Calculated properties

Q: What does LAK on r2SCAN geometries give for an In atom (bonded to 6 O at 2.09 to 2.33 Å) in amorphous In-Zn mixed oxide with a molar In-to-Zn ratio of 5:1 (defect-free, quenched sample 6) (remark: such values missed their lab check, which had only other elements; a learned potential made the glass; the sign means little, as η is near 1)?
A: The quadrupole coupling C_Q of ¹¹⁵In is 179 MHz.

Q: What does r2SCAN with semicore states give for an In atom (bonded to 6 O at 2.07 to 2.31 Å) in amorphous In-Zn oxide (In:Zn = 2:1) (defect-free, quenched sample 5) (remark: such values missed their lab check, which had only other elements; a learned potential made the glass)?
A: The quadrupole coupling C_Q of ¹¹⁵In is -158 MHz.

Q: What does HSE06 on r2SCAN geometries give for an In atom (bonded to 5 O; to 6 O without the defect; 3.79 Å from the defect) at an O vacancy holding one H (charge -1; as H on metal; the missing O was bonded to 4 In; nearest metals In at 1.9 Å, In at 2.1 Å, In at 2.4 Å, In at 2.9 Å and Ga at 3.5 Å) in amorphous In-Ga-Zn oxide (In:Ga:Zn = 3:2:1) (remark: such values missed their lab check, which had only other elements; a learned potential made the glass; it may ionize in a larger cell; metals trap two of the electrons, and in HSE06 such forms are almost never as stable as charge +1)?
A: The quadrupole coupling C_Q of ¹¹⁵In is 320 MHz.

Q: What does DFT (r2SCAN) give for an In atom (bonded to 5 O; 2.64 Å from the defect) at interstitial H (charge -1; as a hydroxyl; nearest metals In at 2.6 Å, In at 2.7 Å, In at 2.9 Å, In at 3.2 Å and In at 3.2 Å) in amorphous In2O3 (remark: such values missed their lab check, which had only other elements; a learned potential made the glass; metals trap two of the electrons, and in HSE06 such forms are almost never as stable as charge +1; includes a lasting rearrangement of the glass)?
A: The quadrupole coupling C_Q of ¹¹⁵In is 364 MHz and the field-gradient asymmetry η is 0.20.

Q: What does LAK on r2SCAN geometries give for an In atom (bonded to 6 O at 2.11 to 2.26 Å) in In-Ga-Zn oxide (amorphous, 10:1:1 metal atomic ratio) (defect-free, quenched sample 5) (remark: such values missed their lab check, which had only other elements; a learned potential made the glass)?
A: The quadrupole coupling C_Q of ¹¹⁵In is -151 MHz.

Q: What does HSE06 on r2SCAN geometries give for an In atom (bonded to 5 O; to 6 O without the defect; 3.40 Å from the defect) at an O vacancy with one H 2.6 Å away (charge -1; as H on metal; the missing O was bonded to 2 In and 1 Ga; the metals nearest to the vacant site are In at 1.4 Å, In at 1.9 Å, Ga at 2.2 Å, In at 3.4 Å and In at 3.4 Å) in amorphous In-Ga mixed oxide with a molar In-to-Ga ratio of 2:1 (remark: such values missed their lab check, which had only other elements; a learned potential made the glass; metals trap two of the electrons, and in HSE06 such forms are almost never as stable as charge +1)?
A: The quadrupole coupling C_Q of ¹¹⁵In is -273 MHz.

Q: What does LAK on r2SCAN geometries give for an In atom (with a share of the trapped electrons; neighbours O at 2.10, 2.17, 2.24 and 2.29 Å; nearest metal In at 2.92 Å; 1.67 Å from the defect) at an O vacancy with one H 4.1 Å away (charge -1; as H on metal; the missing O was bonded to 3 In and 1 Ga; the metals nearest to the vacant site are In at 1.6 Å, In at 1.7 Å, In at 2.5 Å, In at 3.3 Å and In at 3.4 Å) in In-Ga-Zn oxide (amorphous, 4:1:1 metal atomic ratio) (remark: such values missed their lab check, which had only other elements; a learned potential made the glass; it may ionize in a larger cell; metals trap two of the electrons, and in HSE06 such forms are almost never as stable as charge +1; the sign means little, as η is near 1)?
A: The quadrupole coupling C_Q of ¹¹⁵In is -255 MHz and the field-gradient asymmetry η is 0.99.